DFT results

| Crystal | Symmetry | Case | Functional | Result |
|---|---|---|---|---|
| Mg2Pb3S4Se | R3m | - | PBEsol | lowest Γ-point phonon frequency excluding acoustic modes (imaginary reported as negative) -25.23 cm-1 |
| ordered Zn0.5Cd0.5O | P4/mmm | uniaxial strain ∥ [001]: +2.4% | r²SCAN | lowest Γ-point phonon frequency excluding acoustic modes (imaginary reported as negative) -156.8 cm-1 |
| In2SnS | R-3m | - | PBEsol | lowest Γ-point phonon frequency excluding acoustic modes (imaginary reported as negative) 70.71 cm-1 |
| MgSnZn2Te4 | C2/m | - | PET-MAD-S 1.6 (machine-learned potential) | lowest Γ-point phonon frequency excluding acoustic modes (imaginary reported as negative) 16.58 cm-1 |
| CdZn2SSe2 | Imm2 | - | PBEsol | lowest Γ-point phonon frequency excluding acoustic modes (imaginary reported as negative) 49.78 cm-1; lattice thermal conductivity at 300 K, averaged over x, y and z 9.215 W/mK; direction-averaged lattice contribution to the thermal conductivity at 300 K with every element isotopically pure 9.505 W/mK |
| D022 VPt3 | - | uniaxial strain ∥ [110]: -0.75% | PET-OMat-S (machine-learned potential) | lowest Γ-point phonon frequency excluding acoustic modes (imaginary reported as negative) 100.6 cm-1 |
| hexagonal molybdenum phosphide | - | (11-20)-plane biaxial strain: +1.5% | HSE06 | lowest Γ-point phonon frequency excluding acoustic modes (imaginary reported as negative) 401.9 cm-1 |
| Hg2ZnSSe2 | Imm2 | in the unit cell of Cd2ZnSSe2 | MACE-MPA-0 (machine-learned potential) | lowest Γ-point phonon frequency excluding acoustic modes (imaginary reported as negative) 25.81 cm-1 |
| ordered Ga0.5Al0.5P0.5Sb0.5 | P-4m2 | under 6 GPa | PBEsol | lowest Γ-point phonon frequency excluding acoustic modes (imaginary reported as negative) 46.18 cm-1; lattice thermal conductivity at 300 K, averaged over x, y and z 16.42 W/mK; lattice thermal conductivity κ⊥ (normal to c) at 300 K 19.05 W/mK; c-axis κ_lat at 300 K 11.18 W/mK; direction-averaged lattice contribution to the thermal conductivity at 300 K with every element isotopically pure 16.73 W/mK |
| V3Ru | Immm | - | r²SCAN | lowest Γ-point phonon frequency excluding acoustic modes (imaginary reported as negative) 194.5 cm-1 |
| In5PBi2Sb2 | R3m | - | r²SCAN | lowest Γ-point phonon frequency excluding acoustic modes (imaginary reported as negative) 20.67 cm-1 |
| HfTiMnRh | P4mm | - | r²SCAN | lowest Γ-point phonon frequency excluding acoustic modes (imaginary reported as negative) 116.0 cm-1 |